Calculated properties

ScPtPd<sub>2</sub> (P4/mmm, No. 123), P = 15 GPa by rev-vdW-DF2 → lowest zone-centre optic mode frequency (negative when imaginary) 146.1 1/cm
In2Al5As4P3 (R3m), +1% biaxial strain in the (0001) plane by HSE06 → calculated smallest valence-to-conduction band gap at the same k-point 1.918 eV
MgCdNb<sub>2</sub>S<sub>7</sub> (C2, No. 5) by r²SCAN+rVV10 → m<sub>e</sub>* 0.48 m_e
ZrTiTa<sub>2</sub>Mo<sub>6</sub> (Amm2, No. 38), (001) in-plane biaxial strain of -1.5% by optB86b-vdW → electronic density of states near the Fermi level (within about 0.2 eV) 0.845 states/eV per atom
CaTl<sub>2</sub>I<sub>4</sub> (C2/m, No. 12), P = 2 GPa by r2SCAN → ε(0) 13
MgLa<sub>2</sub>Zn (Fm-3m, No. 225) by MACE-MPA-0 (machine-learned potential) → E<sub>f</sub> -0.2 eV atom⁻¹
HgZn<sub>4</sub>Te<sub>5</sub> (I-4m2, No. 119) by TM → E<sub>f</sub> -0.3 eV atom⁻¹
Mg<sub>4</sub>STe<sub>3</sub> (Pmn2<sub>1</sub>, No. 31) by PET-OMat-S (machine-learned potential) → E<sub>f</sub> -1.0 eV atom⁻¹
Sr<sub>2</sub>SnI<sub>6</sub> (C2/m, No. 12), (001) in-plane biaxial strain of -1.5% by r²SCAN+D3(BJ) → average volume per atom 44 Å³ per atom
In<sub>4</sub>AsP<sub>3</sub> (Pm-3m, No. 221), -2% [110] uniaxial strain by HSE06 → calculated E<sub>g</sub> 0.0 eV
SnSb2S2Te2 (R3m) by r²SCAN+rVV10 → E<sub>f</sub> -0.2 eV atom⁻¹
Ga2NP (Cm) by rVV10 → average volume per atom 16 Å³ per atom
Nb2W3 (R-3m) by PBEsol → second-order elastic constant C<sub>33</sub> 387.9 GPa, second-order elastic constant C<sub>44</sub> 121.8 GPa, polycrystalline Poisson's ratio ν (Hill average) 0.323, polycrystalline longitudinal sound velocity 5.213 km/s, v<sub>t</sub> (polycrystal) 2.667 km/s, Debye temperature from elastic wave velocities 351.0 K
W2SiGe3 (Amm2) by PET-MAD-S 1.6 (machine-learned potential) → bulk modulus B 182 GPa
beryllium sulfide (P-3m1, No. 164) by r²SCAN+rVV10 → average volume per atom 16 Å³ per atom
ScAlSe2O6F2 (Pm, no. 6) by PBEsol → E<sub>f</sub> -2.1 eV atom⁻¹